Simulation summary

PBEsol predicts that Cu2Ni3La [#65] has a bulk modulus K of 138 GPa.

PBEsol predicts that Zn4VTi [#123] has a bulk modulus K of 127 GPa.

MACE-MPA-0 (machine-learned potential) predicts that Ta3As [#223] has a bulk modulus K of 294 GPa.

PET-MAD-S 1.6 (machine-learned potential) predicts that W2InYO8 [#164] has a bulk modulus K of 37 GPa.

PBEsol gives LaGa4 [I4/mmm] a bulk modulus K of 74 GPa.

PET-OMat-S (machine-learned potential) predicts that Ni2AgSn2 [P3m1] has a bulk modulus K of 107 GPa.

PBEsol gives MgLiAgTiSe4 [I-4] a bulk modulus K of 42 GPa.

optB88-vdW gives CaSrBa2Sb2 [#115] a bulk modulus K of 27 GPa.

PET-OMAD-S (machine-learned potential) gives SrBa3N4Cl2 [#1] a bulk modulus K of 40 GPa.

PET-OMAD-S (machine-learned potential) predicts that ScSi2TaO8 [I-4m2] has a bulk modulus K of 222 GPa.

GFN1-xTB (tight binding) gives ordered Sn0.5Ge0.25Si0.25 [#115] a bulk modulus K of 66 GPa.

PET-OMAD-S (machine-learned potential) predicts that Zr3Pd4BiAs3 [I222] has a bulk modulus K of 107 GPa.

PBEsol predicts that VTl3Se3S [#160] has a bulk modulus K of 27 GPa.

PET-OMat-S (machine-learned potential) predicts that Co3RhPd [#65] has a bulk modulus K of 177 GPa.

PET-MAD-S 1.6 (machine-learned potential) predicts that SrCaMgPBi [#36] has a bulk modulus K of 37 GPa.

PBEsol gives Cu4AuLi5 [#65] a bulk modulus K of 55 GPa.